Calculated properties

Within r2SCAN meta-GGA, CaVOS2 in C2/m is found to have a resistivity times mean free path along worst axis of 168 ×10⁻¹⁶ Ω m². Within r2SCAN meta-GGA, Fe3Si deposited on Si(110), with segregated Er is found to have an interface energy of 0.31 J/m². CsCeHgTe3 (cesium cerium mercury telluride) in Cmcm, no. 63 was studied in r²SCAN+rVV10, where its quadrupole coupling size (Hg) equals 134 MHz and its highest NQR line (Hg) equals 68.6 MHz. ScAl3N4 (scandium aluminum nitride) in Cm, no. 8 was studied in r2SCAN meta-GGA, where its refractive indices for light polarised (at θ = 47° from z and φ = 180° from x) equals 2.178, its refractive indices for light polarised (along b) equals 2.192 and its refractive indices for light polarised (at θ = 43° from z and φ = 0° from x) equals 2.230. Sr2RuTaO6 (strontium ruthenium tantalum oxide) in Fm-3m, no. 225 was studied in r2SCAN meta-GGA, where its spin wave stiffness equals 938 meV Å² and its exchange stiffness equals 3.0 pJ/m. Substitutional Cl on the S site (Cl_S) in TlGeS2 in Pnma, no. 62 (Wyckoff site 4c, atomic coordinates 0.01, 0.25, 0.92) was studied in DD-RSH-CAM, where its transition level above valence band (+1/-1) equals 1.51 eV and its transition level below conduction band (+1/-1) equals 0.80 eV. Within GW (G0W0@r²SCAN), Lu3ScO6 (lutetium scandium oxide) in R-3, no. 148 is found to have a calculated least direct gap of 6.55 eV, a calculated band gap with spin-orbit coupling of 6.39 eV and a calculated least direct gap with spin-orbit coupling of 6.39 eV. An interstitial Ni atom (Ni_i) in amorphous In40O60 was studied in HSE06 hybrid DFT (remark: this method missed its lab check; a learned potential made the glass; only 2 of 6 sites gave a value), where its standard deviation over sites of the vertical level above valence band (charge +4 to +3) equals 0.45 eV. Within HSE06 + spin-orbit coupling, holes in NaLi5Sn4 intermetallic in R3m, no. 160 is found to have a Seebeck coefficient at 300 K (doping 1e+21 per cm³) of -8 μV/K. Within HSE06 hybrid DFT, interstitial Sb (Sb_i) in La3Cu3Sb4 (lanthanum copper antimonide) in I-43d, no. 220 (remark: further charges may be stable) is found to have a transition level above valence band (+3/+1) of 0.03 eV, a transition level below conduction band (+3/+1) of 0.50 eV, a transition level above valence band (+1/0) of 0.54 eV and a transition level below conduction band (+1/0) of 0.00 eV. Ir-193 Mossbauer data on HfIrAl intermetallic in Pnma, no. 62 was studied in r2SCAN meta-GGA, where its quadrupole splitting (Ir) equals 5.13 mm/s, its field gradient Vzz (Ir) equals 28.9 ×10²¹ V/m² and its field gradient's asymmetry (Ir) equals 0.99. Within r²SCAN+rVV10, Sr2Ni2Ge (strontium nickel germanide) in R-3m, no. 166 is found to have a states at the Fermi level per eV per atom of its element (Sr 4d) of 0.54, a states at the Fermi level per eV per atom of its element (Ni 3d) of 0.51, a states at the Fermi level per eV per atom of its element (Ge 4s) of 0.023 and a states at the Fermi level per eV per atom of its element (Ge 4p) of 0.36. Bi2MgMnO6 (bismuth magnesium manganese oxide) in R3, no. 146 was studied in r²SCAN+U, where its rms displacement at 298 K (O, c) equals 0.081 Å and its rms displacement at 298 K (O, perpendicular to c) equals 0.084 Å. V6WFe intermetallic in Amm2, no. 38 was studied in r2SCAN meta-GGA, where its bulk over shear modulus equals 2.66. Hf3Mn4P4 in Immm was studied in r²SCAN + spin-orbit coupling, where its magnetic anisotropy constant equals 0.089 MJ/m³ and its magnetic anisotropy energy equals 0.022 meV per magnetic atom. An interstitial B atom (B_i) in amorphous Ti33.33O66.67 was studied in HSE06 hybrid DFT (remark: this method failed its lab check; a learned potential made the glass; the carrier often lies away from the defect), where its standard deviation over sites of the transition level above valence band (+3/+2) equals 0.16 eV, its standard deviation over sites of the transition level above valence band (+2/+1) equals 0.14 eV and its standard deviation over sites of the transition level above valence band (+3/+1) equals 0.12 eV. TaRuIrPt in Pmmm was studied in r2SCAN meta-GGA, where its quadrupole coupling size (Ru) equals 26.3 MHz, its highest NQR line (Ru) equals 7.07 MHz, its field gradient Vzz (Ir) equals 6.17 ×10²¹ V/m², its field gradient's asymmetry (Ir) equals 0.39, its quadrupole coupling size (Ir) equals 122 MHz and its highest NQR line (Ir) equals 62.4 MHz. Holes in Cu2AuSbS4 in I-42m, no. 121 was studied in HSE06 + spin-orbit coupling, where its Seebeck coefficient at 900 K (doping 1e+18 per cm³) equals -71 μV/K, its Seebeck coefficient at 900 K (doping 1e+19 per cm³) equals 177 μV/K, its Seebeck coefficient at 900 K (doping 1e+20 per cm³) equals 310 μV/K and its Seebeck coefficient at 900 K (doping 1e+21 per cm³) equals 150 μV/K. Within r²SCAN+U, Bi2MnTeO8 in C2/m, no. 12 is found to have a quadrupole coupling size (Mn) of 49.5 MHz, a highest NQR line (Mn) of 13.5 MHz, a field gradient Vzz (Te) of -7.96 ×10²¹ V/m² and a field gradient's asymmetry (Te) of 0.26. Cu2CdGeTe3S in Cm, no. 8 was studied in r²SCAN+rVV10, where its rms displacement along one axis at 298 K (Cu) equals 0.134 Å, its rms displacement along one axis at 298 K (Cd) equals 0.132 Å, its rms displacement along one axis at 298 K (Ge) equals 0.100 Å, its rms displacement along one axis at 298 K (Te) equals 0.107 Å and its rms displacement along one axis at 298 K (S) equals 0.106 Å. RuPt in P4/nmm was studied in r2SCAN meta-GGA, where its field gradient Vzz (Ru) equals -0.52 ×10²¹ V/m², its quadrupole coupling size (Ru) equals 5.81 MHz, its highest NQR line (Ru) equals 1.74 MHz, its field gradient Vzz (Pt) equals 4.97 ×10²¹ V/m² and its field gradient's asymmetry (Pt) equals 0.00. Within r²SCAN+rVV10, a film of rhombohedral Sb2TeSe2(0001) on cubic Cu2O(111) is found to have an interface dipole of -0.66 eV. Within r2SCAN meta-GGA, W2Cr3Si in R-3m is found to have a Curie Weiss temperature of -143 K. CsEu2F7 (cesium europium fluoride) in C2/m, no. 12 was studied in r2SCAN meta-GGA, where its magnetisation equals 0.75 T.